Compound & System & Method & Remark & Result \\
\hline
an O vacancy near the interface of amorphous SiO2 on amorphous InGaZnO4 (model 2) & 5.2 Å into the amorphous InGaZnO4 from interface 1, at a site bonded to 1 Ga + 1 In + 2 Zn & hybrid DFT (HSE06) & one site in one model & net spin magnetic moment in charge state +1 1 Bohr magnetons; shortest Ga–Zn separation across the vacancy, charge state +1 2.70 angstrom; maximum Hirshfeld spin moment on a single atom (Ga), charge state +1 0.28 Bohr magnetons \\
interstitial C near the interface of SiO2 on the polar faces of 4H-SiC & 0.9 Å into the amorphous SiO2 from interface 2, the C face, (000-1), of 4H-SiC against SiO2, bonded to 2 O + 1 Si at charge +1, bonded to 2 O + 2 Si at charge -2 & hybrid DFT (HSE06) & one site in one model; the defect moves or rebonds away from this site & net spin magnetic moment in charge state +1 1 Bohr magnetons; shortest interatomic distance from the C atom to a bonded neighbour, O, charge state +1 1.272 angstrom; intrinsic atomic orbital (IAO) partial charge of C in charge state +1 0.32 e; maximum Hirshfeld spin moment on a single atom (C), charge state +1 0.50 Bohr magnetons \\
defect complex of an oxygen vacancy and an added hydrogen atom near the a-Al$_{2}$O$_{3}$/a-InGaZnO$_{4}$ heterointerface & 0.2 angstroms inside the InGaZnO$_{4}$ (amorphous) from interface 1 & hybrid DFT (HSE06) & one site in one model & net spin magnetic moment in charge state +1 0.00 Bohr magnetons; shortest interatomic distance from the H atom to a bonded neighbour, Ga, charge state +1 1.6 angstrom; intrinsic atomic orbital (IAO) partial charge of H in charge state +1 -0.28 e \\
near-interface Si vacancy in SiO$_{2}$/Si(110) & 6.7 Å into Si from interface 1, 4-fold Si-coordinated site & hybrid DFT (HSE06) & one site in one model & net spin magnetic moment in charge state 0 0.00 Bohr magnetons; smallest Si-Si interatomic distance across the vacant site (charge state 0) 2.85 angstrom \\